Simulation summary

Q: What does HSE06-D3(BJ)//r2SCAN+rVV10 give for the etch step F(g) → F (on its neighbour Si), with the surface's Si-Si (the named bond) parted (the first reaction of F• near the Si-Si dimer bond of (*Si)2(*SiCl)SiCl) on Si(100)-(2×1) surface with every surface dimer terminated by one Cl per atom (1.18 nm² surface cell) (remark: this method missed its lab check on barriers; a barrierless path may exist; a lower path may exist; another bond may react more easily; its electronic state is in doubt; semilocal DFT tends to lower or remove radicals' barriers; the etchant has already bound at the start; the saddle covers only part of the step; the saddle may be that of another motion)?
A: The Eb,rev is 1.68 eV.

Q: What does r2SCAN+rVV10 give for the reaction SiCl3* → SiCl2* + Cl* (further dissociation; following Si2Cl6 → SiCl3* + SiCl3*; the grafted Si is bonded to one N of the surface; SiCl3 = trichlorosilyl) on bare β-Si3N4(0001) (1.50 nm² cell) (remark: not checked against measurements; other bonds change too; the starting surface has a lower form)?
A: The energy barrier of the reverse step is 3.44 eV.

Task: estimate the HSE06-D3(BJ)//r2SCAN+rVV10 result for the etch step (*O)2Si(OH)2 + HF(g) + NH3(g) → (*O)SiF(OH)2 + *OH + NH3(g) (HF breaking the Si-O back bond, with NH3 as the proton's relay) on OH-terminated a-SiO2, 4.1 OH/nm² (starting geometry around one Si atom: Si-O bonds of 1.60, 1.63, 1.64 and 1.64 Å, in a cell of 1.45 nm²) (remark: r2SCAN+rVV10 missed its lab check on barriers; a higher saddle may lie on the way; one patch of a glass that a learned potential made; one site of one small amorphous model; the saddle covers only a later part of the step; the saddle covers only part of the step; the surface is metastable, as it has a lower form).
Answer: reverse activation energy from the adsorbed products 0.12 eV